formula & case & theory & remark & quadrupole coupling C_Q of ¹⁷O [MHz] & field-gradient asymmetry η \\
\hline
a-InGaZnO (In:Ga:Zn = 4:1:1) & O atom (of a hydroxyl; neighbours Ga at 1.99 Å (which has 5 O), In at 2.23 Å (6 O); H at 0.992 Å; 0.99 Å from the defect) at interstitial H (charge -1; as a hydroxyl; nearest metals Ga at 2.5 Å, In at 2.6 Å, In at 2.7 Å, Ga at 2.8 Å and In at 3.1 Å) & r2SCAN & such values missed their lab check; a learned potential made the glass; metals trap two of the electrons, and in HSE06 such forms are almost never as stable as charge +1; includes a lasting rearrangement of the glass & -5.00 & 0.56 \\